crystal & space group & system & method & result \\
\hline
HfPtSi2 & Pmn21 & - & DFT-PBE & distance from platinum to the furthest atom in its first coordination sphere 2.662 angstrom \\
Pt3Ag & Cmmm & [001] axis strained uniaxially by -0.5% & DFT-PBEsol & distance from platinum to the furthest atom in its first coordination sphere 2.795 angstrom; average lateral strain 0.165 % \\
PtNiSi2 & Pmc21 & -1.6% equibiaxial strain in (100) & DFT-PBE & distance from platinum to the furthest atom in its first coordination sphere 2.805 angstrom; strain perpendicular to the (100) plane 1.824 % \\
Fe4PtNi3 & Cmmm & [010] axis strained uniaxially by -1% & DFT-PBE & distance from platinum to the furthest atom in its first coordination sphere 2.591 angstrom; average lateral strain 0.338 % \\
PtPdSi2 & Pmn21 & +0.8% biaxial strain in the (001) plane & DFT (LDA) & distance from platinum to the furthest atom in its first coordination sphere 2.884 angstrom; strain perpendicular to the (001) plane -0.788 % \\
Fe2Pt3Ni3 & C2/m & -1% equibiaxial strain in (001) & DFT-PBE & distance from platinum to the furthest atom in its first coordination sphere 2.746 angstrom; strain perpendicular to the (001) plane 0.821 % \\
Pt2GeSi & Pmc21 & -0.75% equibiaxial strain in (001) & DFT-PBE & distance from platinum to the furthest atom in its first coordination sphere 3.006 angstrom; strain perpendicular to the (001) plane 0.821 % \\
MoPtNi & Imm2 & [001] axis strained uniaxially by +1% & DFT-PBEsol & distance from platinum to the furthest atom in its first coordination sphere 2.696 angstrom; average lateral strain -0.315 % \\
Pt2PdNiSi4 & Pm & at 12 GPa & DFT-PBE & distance from platinum to the furthest atom in its first coordination sphere 2.829 angstrom; volumetric strain -5.987 % \\
TiPt3Si4 & Pm & at 3 GPa & DFT-PBE & distance from platinum to the furthest atom in its first coordination sphere 3.043 angstrom; volumetric strain -1.862 % \\
Fe3Pt2Ni3 & Pmmm & -1% biaxial strain in the (010) plane & DFT-PBEsol & distance from platinum to the furthest atom in its first coordination sphere 2.581 angstrom; strain perpendicular to the (010) plane 1.060 % \\
PtNiGeSi & Pm & +3% equibiaxial strain in (001) & DFT-PBE & distance from platinum to the furthest atom in its first coordination sphere 3.060 angstrom; strain perpendicular to the (001) plane -3.124 % \\
FeCoPtNi & Pmmm & [010] axis strained uniaxially by -1.5% & DFT-PBEsol & distance from platinum to the furthest atom in its first coordination sphere 2.585 angstrom; average lateral strain 0.585 % \\
Fe2Co2PtNi & Amm2 & - & DFT-PBE & distance from platinum to the furthest atom in its first coordination sphere 3.043 angstrom \\
PtNiAl2 & Pmn21 & +0.5% equibiaxial strain in (100) & DFT-PBE & distance from platinum to the furthest atom in its first coordination sphere 2.792 angstrom; strain perpendicular to the (100) plane -0.446 % \\
Fe2PtNi9 & Cmmm & [100] axis strained uniaxially by -1.6% & DFT-PBEsol & distance from platinum to the furthest atom in its first coordination sphere 2.559 angstrom; average lateral strain 0.482 % \\